First-principles data

| Formula | Space group | System | Method | Remark | Result |
|---|---|---|---|---|---|
| wurtzite aluminum nitride | - | (Y_Al–Y_Al) defect complex, charge -1, spin 1/2, about Cs symmetry, nucleus: N with 4 Al at 1.87 to 1.94 Å, 3.64 Å from the atom with the most spin | HSE06 hybrid DFT | the sign means little, as η is near 1 | ¹⁴N quadrupole coupling constant e²qQ/h 0.16 MHz; nuclear quadrupole coupling asymmetry η 0.90 |
| the gas-phase ligand exchange Ir(EtCp)(cod) + AlH3 → IrH(cod) + AlH2(EtCp) | - | cod: 1,5-cyclooctadiene | PW6B95-D3(BJ)//ωB97X-D3(BJ) | not checked against measurements; one step's saddle wasn't found in DFT | relative enthalpy ΔH of the singlet TS in step 1 of 2 at 298 K (separated reactants as zero) 23.1 kJ mol⁻¹ |
| amorphous WO3 network | - | one H2 molecule, min.-energy site, 1 cell, d(center–nearest atom) = 2.89 Å in pristine glass, min. contact d(H···O) = 2.65 Å | r2SCAN on r2SCAN+rVV10 geometries | not checked against measurements; a learned potential made the glass; its cells are open ones, with large voids | insertion energy (from the gas phase, negative when bound) -0.07 eV |
| baddeleyite-type hafnium dioxide | - | (V_O–V_Hf) defect complex, O site with 3 Hf ligands, mean bond length 2.08 Å, net spin moment 1 μB when the charge is -1 and 0 μB when it is -2 | HISS | one charge is never the lowest (negative U); the host also self-traps holes; such barriers missed their lab check, and real ones can be far lower | Marcus hole-capture barrier, q = -2 0.02 eV |
| SiMe3Cl adsorbed on bare 4H-SiC(11-20) | - | coverage 0.93 per nm², reacted: split into SiC2H6Cl (on C and Si) and CH3 (on Si), 1 Si-C bond opened | rev-vdW-DF2//r2SCAN+rVV10 | the same calculation in r2SCAN+rVV10 missed its lab check; other products may be lower | energy of reactive adsorption from the gas phase, negative for exothermic adsorption -2.96 eV |
| a single Ti adatom on monolayer WSe2 under 1.5% of biaxial tension | - | - | HSE06//r2SCAN+rVV10 | the same calculation in r2SCAN+rVV10 missed its lab check on barriers | surface migration energy by the hopping mechanism, easiest direction 0.276 eV |
| hexagonal HfB2 (hafnium diboride) | No. 191 | F trapped at a vacancy of Hf | RPBE on rescaled r2SCAN geometries | not checked against measurements | log10 of the vacancy-to-host-atom ratio at which half of the fluorine is trapped at 100 °C -44.0; log10 of the vacancy-to-host-atom ratio at which half of the fluorine is trapped at 400 °C -25.1; log10 of the vacancy-to-host-atom ratio at which half of the fluorine is trapped at 800 °C -16.3 |
| hydroxylated monoclinic ZrO2(-111), with 4.5 bridging OH per nm² | - | C atom (in C12H10Co2O6; bonded to H, C and 2 Co) of reacted dicobalt hexacarbonyl tert-butylacetylene (rearranged), coverage 0.75 per nm² | r2SCAN ΔSCF on r2SCAN+rVV10 geometries | its lab check passed, but had no case like this; other products may be lower | binding energy Eb of the carbon 1s level with respect to the vacuum level of the surface without adsorbates (calibrated to one measured line) 289.56 eV |
| interfacial N dangling bond backed by two Si and one Ga, with F added, in Si3N4 on the polar faces of Al0.25Ga0.75N | - | within amorphous Si3N4, 1.4 Å from interface 1 (Al0.25Ga0.75N (0001), metal face, against Si3N4) | HSE06 hybrid DFT | one site in one model; the passivant doesn't stay bonded at the defect; the defect moves or rebonds away from this site | spin-only total magnetic moment of the supercell, charge state -2 0.00 μB; shortest bond distance from the F atom, to a neighbouring Si, charge state -2 1.699 Å; atomic charge of F in the intrinsic atomic orbital basis, charge state -2 -0.61 e |
| amorphous Ta3N5 network | - | reaction Ta-N + H2S → Ta-SH + H-N of one molecule with one Ta-N bond, saddle point, typical Ta–N bond of 2.09 Å (attacked Ta: 5 N, leaving N: 4 Ta at 97°, 99°, 148° to the bond) | r2SCAN+rVV10 | a learned potential made the glass; other bonds change too; the attacked bond doesn't fully break | attacked-Ta Bader charge 2.49 e; partial charge (Bader) on the leaving N -1.58 e; Bader charge q of the S from the incoming molecule -0.45 e; Bader charge on the transferred H atom 0.39 e |
| 5-atom Mg cluster on bare β-Si3N4(0001) | - | most stable cluster geometry obtained, surface reaction not included | DFT (PBEsol) | the same calculation in r2SCAN+rVV10 missed its lab check; the intact adatom is only metastable; the surface is metastable, as it has a lower form; the flat form isn't level | energy gain per atom on clustering of isolated adatoms (positive if clustering is favourable) -0.11 eV |
| germanium (100) surface (2×1) whose dimers each carry one hydrogen atom and one OH group, with all the groups on the same side of the row | - | surface O atom (bonded to H and Ge, and to Mg of the adsorbate; 0.1 Å below the adsorbate-free surface's top heavy atom) beside the adsorbed product of the step O-H* + MgCp2 → O-Mg(C5H5)* + CpH, surface coverage 0.78 nm⁻² | r2SCAN on r2SCAN+rVV10 geometries | the product may have lower forms | ground-state Bader charge of O -1.33 e; q_Bader(O) with the core hole (hole charge included) -0.85 e |
| Cl on O's site in amorphous InGaZnO4 (cooled at 270 K/ps) | - | - | HISS | a learned potential made the glass; not checked against measurements; a lower hop is often missed; one hop doesn't show how mobile it is; the sites that gave a value needn't be typical | standard deviation over sites of the lowest single-hop barrier for Cl migration, charge +1 0.87 eV |
| Al on a Si site at the Si-terminated NiSi2(111)/O-terminated α-quartz SiO2(0001) coincidence interface | - | most open Si site, solute density 1/0.88 nm⁻², coincidence cell 7:4, twist 19.1°, ε(SiO2) = 2.4%, 2.4% | r2SCAN meta-GGA | not checked against measurements; an idealized interface, with no sites tried inside the SiO2; the partner has distorted | bulk-to-segregation-site energy difference for the solute, substitutional in bulk NiSi2 as reference (negative = exothermic segregation) 0.67 eV |
| the reaction HF* → F* + H* on Si-terminated Mo3Si(110) precovered with 17.7 F per nm² | - | 1.35 nm² cell | r2SCAN+rVV10//rev-vdW-DF2 | the same calculation in rev-vdW-DF2 missed its lab check on clean surfaces' barriers; the surface itself rearranges; the layer rearranges into a higher form than its reference, and a lower one may exist; the barrier may be too high, as the path starts above the reactants' lowest state | activation energy of the reverse reaction from the separately adsorbed products 1.80 eV |
| orthorhombic Mo2C (dimolybdenum carbide) | No. 60 | O_i defect, p(O2) = 1 bar, compound formation neglected | RPBE on rescaled r2SCAN geometries | not checked against measurements; the lowest interstitial has a host atom off its site, which may take a high barrier to reach; in the undisturbed crystal it would dissolve less, bind to vacancies more strongly and perhaps move faster | common logarithm of the equilibrium O-to-host atom ratio in solid solution at 100 °C -7.6; common logarithm of the equilibrium O-to-host atom ratio in solid solution at 400 °C -6.5; common logarithm of the equilibrium O-to-host atom ratio in solid solution at 800 °C -5.8 |